First-principles data

Q: What does r²SCAN+rVV10 give for the band of the Si-O stretch of OH bonded to Si (mixed with the bend of OH bonded to Si; motion of the slab's own bonds; one mode per cell) at the reacting site after the step O-H* + SiCl4 → O-SiCl3* + HCl on amorphous SiO2 with 4.1 OH per nm² (1.5 nm² cell) (remark: such values missed their lab check in r2SCAN+rVV10; one small patch, and a learned potential made the glass; the product may have lower forms)?
A: The harmonic frequency ω is 902 cm-1.

Q: What does CCSD(T)//ωB97X-D3(BJ) give for electron-impact ion-pair formation from gas-phase SnH₃(CF₃) giving SnH₂(CF₃)⁺ and H⁻ (remark: not checked against measurements)?
A: The 0 K thermochemical limit for the reaction is 10.57 eV.